DFT results

We ran rev-vdW-DF2//r2SCAN+rVV10 on the reaction Hf* + N2H4(g) → Hf(N2H4)* at a top Hf atom (originally bonded to 6 F; already out on the surface, 6.3 Å from its lattice site) on F-covered monoclinic HfO$_2$($\bar{1}$11), 18.3 F atoms/nm² (rebuilt surface, 1.31 nm² simulation cell) (remark: not checked against measurements; the surface has many rebuilt forms, and lower ones may exist; the surface is metastable, as it has a lower form) and found that its energy of reaction for ligand uptake is -1.23 eV.